Computed values

With r2SCAN ΔSCF on r2SCAN+rVV10 geometries, we obtain for a surface Zn atom (bonded to 3 O, and to S of the adsorbate; level with the adsorbate-free surface's top heavy atom) beside intact adsorbed EtSH on pristine (10-10)-oriented slab of wurtzite-phase ZnO (coverage = 0.75/nm2) (remark: its lab check passed, but had no case like this; at best metastable, as a reacted form is lower) a Zn 2p3/2 chemical shift referenced to the substrate's own Zn 2p3/2 line of 0.34 eV, a Zn 2p3/2 XPS shift due to initial-state effects, measured from the substrate's own peak of 0.44 eV and a Zn 2p3/2 XPS shift due to final-state effects, measured from the substrate's own peak of -0.10 eV.